The reaction [C3H3N2]H* + HfCl4 → [C3H3N2]HfCl3* + HCl at a full inhibitor layer of imidazole (bound by imidazole + OH* → C3H3N2* + H2O; 3.3 per nm²) on a-HfO2 slab with 6.7 surface OH per nm² (1.19 nm² cell) was studied in ωB97M-V//r2SCAN+rVV10 (remark: not checked against measurements; one patch of a glass that a learned potential made), where its reaction energy (from the separated reactants to the separated products) equals -0.95 eV.